Simulation summary

At the r2SCAN meta-GGA level, CF₂TbTm (space group P3m1) shows an ab-plane effective electron mass of 0.47 m0 and a me*[001] of 0.86 m0.
At the r2SCAN meta-GGA level, AgAuF₆Pt (space group P3̄1c) shows an ab-plane effective electron mass of 0.60 m0 and a me*[001] of 0.64 m0.
According to r2SCAN+rVV10, K₂Se₅Ti₂ (space group C2/c) has a conduction-band effective mass along b of 1.1 m0, an effective mass of electrons in the [101̄] direction of 1.4 m0 and an effective electron mass at 8° to the [101] direction of 3.9 m0.
According to r2SCAN meta-GGA, CoNa₃O₈Tl₃ (space group R3̄m) has an ab-plane effective electron mass of 0.67 m0 and a me*[001] of 6.1 m0.